{"formula": "fcc Cu symmetric tilt Σ5 (210)/[001] GB with W solute", "case": "solute replacing Cu at 1.1 Å from the GB plane, coverage of 1 atom per 0.86 nm²", "xc": "r2SCAN meta-GGA", "remark": "this method missed its lab check", "segregation energy relative to a substitutional site in bulk Cu (negative = favorable segregation) [eV]": 0.21}